Computed values

TaNbW₂Se₈ (space group Pmm2, no. 25)
functional: r²SCAN+rVV10
average DOS within approximately ±0.4 eV of the Fermi level: 0.332 states/eV per atom

wurtzite InN (space group P63mc), (11-20) surface, 9.0 Å film
functional: DFT (r2SCAN)
EA: 4.87 eV
measured: InN (P63mc): electron affinity 5.8 eV

SnWS₂Se₂ (space group P3m1, no. 156)
functional: rVV10
average DOS within approximately ±0.4 eV of the Fermi level: 0.272 states/eV per atom

α-Sr2VO4 (space group I4/mmm)
functional: AM05
magnetic moment per atom: 0.12 μB per atom

MgCd₂S₂Se (11-20) (space group P3m1, no. 156), 8.4 Å thick film
functional: PET-OMat-S (machine-learned potential)
specific surface energy: 0.37 J m⁻²

Ag₂ZnO₄ (space group I4₁/amd, no. 141), neutral copper at an interstitial site, 28-atom host supercell
functional: DFT (PBEsol)
largest atomic shift in the host crystal: 2.266 Å

Pt₄SSe₃Te₄ (space group P3m1, no. 156), neutral selenium antisite on the platinum site (site 1 of 4), 36-atom cell, μ_i = μ_i(pure element)
functional: DFT-LDA
remark: doubtful: it includes the strain energy of another functional's geometry
formation energy: 1.18 eV

MgZnGe₂O₆ (space group R3, no. 146)
functional: MACE-MPA-0 (machine-learned potential)
G_H: 72.72 GPa
Young's modulus (Voigt–Reuss–Hill average): 189.3 GPa
elastic tensor component C11: 324.0 GPa
elastic tensor component C12: 133.6 GPa
elastic tensor component C13: 74.54 GPa
elastic tensor component C33: 246.4 GPa

Mg₄CdZnAs₄ (space group P1, no. 1), neutral vacancy on the arsenic sublattice (next to 1 Cd, 4 Mg and 2 Zn), 30-atom cell, μ_i = μ_i(pure element)
functional: DFT (PBEsol)
formation energy: 2.15 eV

KRb₂Au₃Sb₂ (space group R-3m, no. 166), neutral rubidium antisite on the potassium site, 32-atom host supercell
functional: HSE06@PBE
calculated max. energy gap near E_F: 1.557 eV
calculated ε(lowest unoccupied) − ε(highest occupied): 1.557 eV

D022 ZrAl3 (space group I4/mmm), (100) surface, 5.9 Å film
functional: DFT-LDA
specific surface energy: 2.01 J m⁻²

TiAlN₂ (11-20) (space group P3m1, no. 156), 4.7 Å thick film
functional: DFT-LDA
calculated band gap: 0.00 eV